DFT results

compound; symmetry; system; method; remark; result
CrFeIr₂ intermetallic; Pmm2, no. 25; W_Cr, on 1 of 8 sublattice sites; LDA; doubtful; "density of electronic states g(E) within roughly 0.4 eV on either side of the Fermi level 1.027 states/eV per atom; spin polarization near the Fermi level -3.74 %; total spin magnetic moment of the cell 7.797 Bohr magnetons; highest spin magnetic moment among all atomic sites 2.052 Bohr magnetons"
silicon monotelluride; Cmc2₁, no. 36; -; rVV10; -; "lattice parameter a 3.917 Å; lattice constant b 14.53 Å; lattice constant c 4.108 Å; theoretical density 4.422 g/cm^3; average nearest-neighbour interatomic distance 2.488 Å; average distance from Si to its 4 nearest neighbors 2.488 Å"
Cl₂H₈N₄Zn; C2/m, no. 12; Se_Cl, on 1 of 6 sublattice sites; PBEsol; -; substitutional energy 3.05 eV
lanthanum bismuth ruthenium oxide LaBiRu₂O₆; R3, no. 146; -; r2SCAN; -; density of electronic states g(E) within roughly 0.4 eV on either side of the Fermi level 0.738 states/eV per atom
corundum-type Ti2O3; R-3c; Fe substituting for Ti, 1 in 16; r2SCAN; -; "lattice parameter a 5.088 Å; lattice constant c 13.78 Å; doped-site bond distance d_avg, averaged over the 6 nearest neighbours 2.091 Å; lattice volume change on a per-atom basis -0.159 %"
Sr2MgCu3As4; C222; Mn substituting for Cu (5-fold site), 1 in 9; r2SCAN; doubtful; spin polarization near the Fermi level -7.20 %
HgMgSTe₃Zn₂; Pm, no. 6; -; SOGGA; -; "polycrystalline shear modulus in the Voigt-Reuss-Hill approximation 17.86 GPa; Hill-averaged Young's modulus 47.72 GPa; maximum phonon frequency at Γ (simulation cell) 341.6 cm^-1; polycrystalline Poisson's ratio ν (Hill average) 0.336; polycrystalline longitudinal elastic wave velocity v_l 3.556 km s⁻¹; isotropic aggregate V_S 1.769 km s⁻¹"
BiSbSc₂Te₆; Cm, no. 8; two-dimensional structure, layer count 1; r²SCAN+D3(BJ); -; cleaving energy 0.31 J m-2
MgCd4Se2Te3; Cm; (010) surface, 8.9 Å film; HISS; -; CBM depth below vacuum 3.66 eV
NbRuCo₄ intermetallic; F4̄3m, no. 216; -; r2SCAN; -; "density of electronic states g(E) within roughly 0.4 eV on either side of the Fermi level 0.876 states/eV per atom; spin polarization near the Fermi level -48.13 %; highest spin magnetic moment among all atomic sites 1.909 Bohr magnetons"
S₂Se₈Sn₄Zr; P3m1, no. 156; neutral V_Se (site 5 of 8), 45-atom supercell, referenced to the pure elements; rVV10; -; formation energy 0.90 eV
Ti₃Ru intermetallic; P4/mmm, no. 123; Ta_Ti (14-fold site), on 1 of 24 sublattice sites; HSE06; -; substitutional energy -0.20 eV
H₂HfSe; R3̄m, no. 166; two-dimensional structure, layer count 1; TASK; -; CBM depth below vacuum 4.29 eV
NiTa2O6; P42/mnm; (100) surface, 4.7 Å film; SevenNet-0 (machine-learned potential); -; surface energy σ 0.95 J m-2
SrAg9Zn3; C2/m; -; PBEsol; doubtful: it relaxed to a cell whose proportions differ from the given one's by over 8%; density of electronic states g(E) within roughly 0.4 eV on either side of the Fermi level 0.339 states/eV per atom
ScZr₉Al₂ intermetallic; P4/mmm, no. 123; neutral Alᵢ, 24-atom host supercell; v2-sregTM; -; density of electronic states g(E) within roughly 0.4 eV on either side of the Fermi level 1.019 states/eV per atom
V₂FeIr₉ intermetallic; P4/mmm, no. 123; neutral v_Ir (site 2 of 4), 48-atom host supercell; BEEF-vdW; not the ground state; "density of electronic states g(E) within roughly 0.4 eV on either side of the Fermi level 0.821 states/eV per atom; spin polarization near the Fermi level 2.93 %; highest spin magnetic moment among all atomic sites 2.802 Bohr magnetons"
zirconium telluride Zr₃Te; -; (110) slab, ≈10-Å-thick layer; HSE06; -; calculated bandgap energy 0.00 eV
Cd3HgSe3Te; P3m1; neutral Cd interstitial, 32-atom cell, from the pure elements; AM05; doubtful: it includes the strain energy of another functional's geometry; formation energy 0.71 eV
YNi₄ZnSn₂ intermetallic; R3̄m, no. 166; (112̄0) facet, 8.4 Å slab; HISS; -; density of electronic states g(E) within roughly 0.2 eV on either side of the Fermi level 0.467 states/eV per atom
Nb2CrCo; P4/mmm; -; PET-OMat-S (machine-learned potential); -; K_0 188 GPa
Fe₂Co₂Ni intermetallic; I4mm, no. 107; (110) facet, 6.9 Å slab; BEEF-vdW; -; "density of electronic states g(E) within roughly 0.2 eV on either side of the Fermi level 1.122 states/eV per atom; spin polarization near the Fermi level -75.19 %; highest spin magnetic moment among all atomic sites 2.934 Bohr magnetons"
Nb₈In intermetallic; I4/mmm, no. 139; (100) facet, 19.7 Å slab; HSEsol; doubtful: it includes the strain energy of another functional's geometry; surface energy σ 2.83 J m-2
As₂In₆NP₃; Pm, no. 6; Sn_In (site 2 of 6), on 1 of 12 sublattice sites; HSE06; doubtful: it includes the strain energy of another functional's geometry; substitutional energy 0.48 eV
RuNi intermetallic; P3m1, no. 156; (112̄0) facet, 5.3 Å slab; HISS; -; "density of electronic states g(E) within roughly 0.2 eV on either side of the Fermi level 0.297 states/eV per atom; spin polarization near the Fermi level -0.21 %; highest spin magnetic moment among all atomic sites 2.200 Bohr magnetons"
BGaNP; -; two-dimensional structure; r2SCAN; -; CBM depth below vacuum 3.87 eV
hafnium chromium boride Hf₂CrB₆; P6/mmm, no. 191; (101̄0) facet, 18.4 Å slab; PBEsol; -; "average nearest-neighbour interatomic distance 1.958 Å; slab thickness between the outermost nuclei 16.98 Å; shortest nearest-neighbor distance 1.639 Å"
platinum nickel germanide PtNi₆Ge; P6̄m2, no. 187; neutral Nᵢ, 24-atom host supercell; r2SCAN; -; largest displacement of a host atom 0.109 Å
BaClSbSr; R3m, no. 160; -; rMS-RPBEl; doubtful; effective mass of electrons 0.45 m_e
Mg2HgZn3Te6; P3m1; -; MS1; -; "calculated largest gap near E_F 0.663 eV; calculated E_LUMO − E_HOMO 0.663 eV"
MgNi intermetallic; P6₃/mmc, no. 194; -; r²SCAN+rVV10; -; density of electronic states g(E) within roughly 0.4 eV on either side of the Fermi level 0.724 states/eV per atom
ordered Mo₀.₅W₀.₅Rh₂; P1̄, no. 2; -; r²SCAN+SOC; doubtful: it includes the strain energy of another functional's geometry; formation energy -0.24 eV/atom